Computed values

Compound, Symmetry, Method, Result
BaYAlTiO6, Pc, DD-RSH-CAM with spin-orbit coupling, computed band gap 4.44 eV
CuNb₃, No. 223, r²SCAN, calculated density 8.55 g/cm³; E_compound − E_competing phases 75 meV atom⁻¹; E_coh 5.73 eV per atom; electronic density of states at the Fermi level N(EF) 1.29 per eV per atom
FeNbOsSb₂Ta, No. 25, r²SCAN, net magnetization 0.00 μ_B/atom
Be₄CuFO₄, No. 166, r²SCAN+U, formation enthalpy -2.74 eV per atom